First-principles data

When monoclinic MgAu2O4 in P2_1/c, #14 is calculated with r²SCAN, the mean atomic volume is 13.0 Å3/atom.